[r2SCAN meta-GGA] RuNi6Cu (No. 123): energy of formation = 0.1 eV/atom
[HSE06 hybrid DFT] YHfNO2 (No. 24): energy of formation = -3.0 eV/atom
[r2SCAN meta-GGA] MgLa2CoAg (No. 123): energy of formation = -0.1 eV/atom
[mBEEF] PNO2Cl6 (No. 12) (remark: doubtful: it includes the strain energy of another functional's geometry): energy of formation = -0.3 eV/atom